With HSE06, we obtain for Sb_Ge in Cd2GeSiAs4 [I-4, no. 82] a (+/0) defect level above the top of the valence band of 1.01 eV and a (+/0) defect level below the bottom of the conduction band of 0.00 eV.
With r2SCAN with HSE06 band edges, we obtain for Si_As in BaAs2O6 [C2/c, no. 15] (Wyckoff position 4e at (0, 0.53, 0.25)) (remark: further charges may be stable) an emission FWHM at 300 K for electron capture in charge state 0 of 0.91 eV.
With r²SCAN, we obtain for a configurationally random alloy of Nb3Sn0.5Rh0.5 [Pm-3n, no. 223] a heat of formation of -0.25 eV/atom.
Calculations on Hf2GaSb3(100) surface [P-4m2, no. 115] (terminated by half a layer of HfSb2, with HfGaSb beneath) with r²SCAN yield a surface energy γ of 1.20 J/m².
Calculations on interstitial gold (Au_i) diffusion in zircon-type hafnium orthosilicate (+1 charge state) with RPA+ on r2SCAN's orbitals (remark: this method missed its lab check) yield a barrier height for migration in the [0 0 1] direction of 0.09 eV.
Calculations on the (11-1) surface of thortveitite-type Mn2P2O7 [C2/m] (ending in half a plane of O over half a plane of O and P) with r2SCAN+U yield a site-projected magnetic moment of the outermost Mn atoms of 4.11 Bohr magnetons.
Calculations on SbP2 [C2/m, no. 12] with r2SCAN+rVV10 yield a strain ε of the layer when freed from the bulk of 0.3 %, a centre-to-centre layer separation in the crystal of 5.44 Å and a closest interlayer contact distance of 3.59 Å.
With r²SCAN, we obtain for Sc8CoCu2(001) surface [C2/m, no. 12] (Sc-terminated, with Sc and Cu beneath) a surface energy γ of 1.56 J/m².